Simulation summary

Q: What does RPBE-D3//r2SCAN+rVV10 give for SiMe3Cl adsorbed on fluorinated hexagonal La2O3(0001), with 15.0 F per nm² (coverage 0.83 per nm², intact) (remark: not checked against measurements; one of several forms of this termination; the surface is metastable, as it has a lower form)?
A: The E$_{ad}$ (negative values indicate attraction to the surface) is -0.60 eV.

Q: What does rev-vdW-DF2//r2SCAN+rVV10 give for WF6 adsorbed on hydroxylated monoclinic ZrO2(001), with 7.5 bridging OH per nm² (coverage 0.93 per nm², intact) (remark: not checked against measurements; at best metastable, as a reacted form is lower in r2SCAN+rVV10)?
A: The E$_{ad}$ (negative values indicate attraction to the surface) is -1.09 eV.

Q: What does RPBE//rev-vdW-DF2 give for Si$_2$Cl$_6$ on the Si-terminated tetragonal MoSi$_2$(112) surface at an initial Br coverage of 4.8 atoms/nm² (simulation cell of 1.24 nm² in the surface plane) (remark: the same calculation in rev-vdW-DF2 missed its lab check on clean surfaces)?
A: The adsorption energy, with more negative values meaning stronger binding is 0.22 eV and the adsorption energy relative to that on the clean surface (positive = destabilized) is -0.16 eV.

Q: What does rev-vdW-DF2 give for H$_2$ adsorbed on O-precovered Rh(211) with 7.5 O atoms per nm² (simulation cell of 1.07 nm² in the surface plane) (remark: this method missed its lab check on clean surfaces)?
A: The adsorption energy, with more negative values meaning stronger binding is -0.34 eV.

Q: What does optB88-vdW//rev-vdW-DF2 give for Al(CH3)I2 adsorbed on Al-terminated D023-ZrAl3(110) (remark: the same calculation in rev-vdW-DF2 missed its lab check; some starts fell apart, so it may be short-lived)?
A: The adsorption energy, with more negative values meaning stronger binding is -1.98 eV and the E$_{form}$ using solid Al and CH$_4$, HI and H$_2$ gases as references is -3.49 eV.

Q: What does rev-vdW-DF2 give for HMe-amd adsorbed on Al-terminated NiAl(100) (HMe-amd: N,N'-dimethylacetamidine) (remark: this method missed its lab check)?
A: The adsorption energy, with more negative values meaning stronger binding is -3.20 eV and the formation energy relative to CH$_4$(g), NH$_3$(g) and H$_2$(g) is 1.35 eV.

Task: estimate the optB88-vdW//rev-vdW-DF2 result for MoO$_2$F$_2$ adsorbed on F-precovered Mo(110) with 10.7 F atoms per nm² (simulation cell of 1.12 nm² in the surface plane) (remark: the same calculation in rev-vdW-DF2 missed its lab check on clean surfaces; the layer rearranges into a higher form than its reference, and a lower one may exist; the layer has a lower arrangement that the search missed).
Answer: adsorption energy, with more negative values meaning stronger binding -3.07 eV

Q: What does RPBE//rev-vdW-DF2 give for the AlI$_3$ adsorbate on the IrAl(110) slab with mixed Al–Ir termination and a pre-existing F adlayer of 9.8 atoms/nm² (simulation cell of 1.02 nm² in the surface plane) (remark: the same calculation in rev-vdW-DF2 missed its lab check on clean surfaces; the surface itself rearranges; the layer rearranges into a higher form than its reference, and a lower one may exist; an adsorbate has partly split; it may split as it lands; a ligand has nearly left the adsorbed molecule; the layer has a lower arrangement that the search missed; the search may have missed a lower arrangement of the layer; may include a further rebuilding of the surface)?
A: The adsorption energy, with more negative values meaning stronger binding is -1.59 eV.

Q: What does optB88-vdW//rev-vdW-DF2 give for RuCl4 on the (0001) surface of ruthenium precovered with 7.9 CO species per nm² (surface cell area 1.02 nm²) (remark: the same calculation in rev-vdW-DF2 missed its lab check on clean surfaces)?
A: The adsorption energy, with more negative values meaning stronger binding is -3.85 eV.

Q: What does rev-vdW-DF2 give for a single I atom bound to the Ni/Si-terminated NiSi(111) slab already bearing 13.0 O adatoms per nm² (simulation cell of 1.16 nm² in the surface plane) (remark: this method missed its lab check on clean surfaces; the surface itself rearranges; the layer rearranges into a lower form than its reference; may include a further rebuilding of the surface)?
A: The adsorption energy, with more negative values meaning stronger binding is -1.57 eV and the adsorption energy relative to that on the clean surface (positive = destabilized) is 1.23 eV.

Q: What does HSE06-D3//r2SCAN+rVV10 give for W(CO)$_6$ adsorbed on the hydroxylated (010) surface of β-Ga$_2$O$_3$ bearing 5.8 terminal OH/nm² and 5.8 bridging OH/nm² (0.73 intact molecules per nm²) (remark: not checked against measurements)?
A: The E$_{ad}$ (negative values indicate attraction to the surface) is -0.76 eV.

Q: What does r2SCAN+rVV10//rev-vdW-DF2 give for Si$_3$H$_8$ adsorbed on Si-terminated Mo$_3$Si(110) precovered with 8.9 Cl per nm² (simulation cell of 1.35 nm² in the surface plane) (remark: the same calculation in rev-vdW-DF2 missed its lab check on clean surfaces)?
A: The adsorption energy, with more negative values meaning stronger binding is -0.46 eV.